Calculated properties

ordered Mg<sub>0.5</sub>Cd<sub>0.5</sub>S<sub>0.5</sub>Te<sub>0.5</sub> (space group R3m) was studied in DFT (LDA), where its energy of formation equals -0.80 eV per atom.
Within DFT (LDA), ordered Ba<sub>0.75</sub>Ca<sub>0.25</sub> (space group Pmm2) is found to have an energy of formation of 0.02 eV per atom.
Hf<sub>4</sub>N (space group Pm-3m) was studied in WC, where its energy of formation equals -0.77 eV per atom.
Within hybrid DFT (HSE06), Mg2Zn3S3Se2 (space group Cm) is found to have an energy of formation of -1.13 eV per atom.
Within PET-OMat-S (machine-learned potential), FeWV<sub>2</sub>Ta<sub>2</sub> (space group P4mm) is found to have an energy of formation of -0.07 eV per atom.
Zn<sub>2</sub>Pt<sub>4</sub>Mg<sub>2</sub>B (space group I4/mmm) was studied in DFT-PBEsol, where its energy of formation equals -0.56 eV per atom.
AgRbF<sub>2</sub> (space group R-3m) was studied in DFT (LDA), where its energy of formation equals -1.85 eV per atom.
CuTaGeSi (space group P4/nmm) was studied in SevenNet-l3i5 (machine-learned potential), where its energy of formation equals -0.25 eV per atom.